clean Ru(0001), RuO4 adsorbed on a full inhibitor layer of butanoic acid (bound by nPrCOOH → C4H7O2* + ½ H2; 6.3 per nm²), 1.57 nm² cell, gas at 10 Pa
functional: transition-state theory on r2SCAN+rVV10
remark: not checked against measurements; it binds more strongly between the inhibitors; the adsorbed precursor is ionized, so this holds only at about one per cell; with estimated vibrations
log10 of the equilibrium fractional coverage by the intact molecule, ignoring reactions (250 °C): -4.1

TiN(111), with a full layer of O in the places of the next N, and H on one O in three, carrying the product of O-H* + MoCp2H2 → O-MoH(C5H5)2* + H2, H2 adsorbed, 0.93 nm² cell, gas at 10 Pa
functional: transition-state theory on optB88-vdW//r2SCAN+rVV10
remark: not checked against measurements; the precursor's own reaction is doubtful; the reference surface relaxed to a lower form
log10 of the equilibrium fractional coverage by the intact molecule, ignoring reactions (250 °C): -7.6

NH2-terminated α-cristobalite SiO2(101) (4.9 NH2/nm²), Mo(CO)6 adsorbed, 1.63 nm² cell, gas at 10 Pa
functional: transition-state theory on HSE06-D3(BJ)//r2SCAN+rVV10
remark: not checked against measurements; the slab has a lower form; the surface is metastable, as it has a lower form
log10 of the equilibrium fractional coverage by the intact molecule, ignoring reactions (250 °C): -8.1

clean W(110), bis(acetylacetonato)dioxomolybdenum adsorbed on a full inhibitor layer of aniline (bound by aniline → C6H6N* + ½ H2; 2.7 per nm²), less one molecule per cell,, 1.48 nm² cell, gas at 10 Pa
functional: transition-state theory on optB88-vdW//r2SCAN+rVV10
remark: not checked against measurements; with estimated vibrations
log10 of the equilibrium fractional coverage by the intact molecule, ignoring reactions (250 °C): 0.0

clean Cu(111), trihydrido(trimethylamine)aluminium adsorbed on a full inhibitor layer of butanethiol (bound by BuSH → C4H9S* + ½ H2; 6.1 per nm²), 1.48 nm² cell, gas at 10 Pa
functional: transition-state theory on rev-vdW-DF2//r2SCAN+rVV10
remark: not checked against measurements; with estimated vibrations
log10 of the equilibrium fractional coverage by the intact molecule, ignoring reactions (250 °C): -10.6

a-HfO2 (6.7 OH/nm²), tetrakis(dimethylamido)hafnium adsorbed on a full inhibitor layer of HCOOH (bound by HCOOH + OH* → CHO2* + H2O; 6.7 per nm²), less one molecule per cell,, 1.19 nm² cell, gas at 10 Pa
functional: transition-state theory on optB88-vdW//r2SCAN+rVV10
remark: not checked against measurements; one patch of a glass that a learned potential made; with estimated vibrations
log10 of the equilibrium fractional coverage by the intact molecule, ignoring reactions (250 °C): -7.2

β-Si3N4(0001) with 6.0 Cl and 6.0 NH per nm², MoF6 adsorbed, 1.50 nm² cell, gas at 10 Pa
functional: transition-state theory on r2SCAN+rVV10
remark: not checked against measurements
log10 of the equilibrium fractional coverage by the intact molecule, ignoring reactions (250 °C): -9.7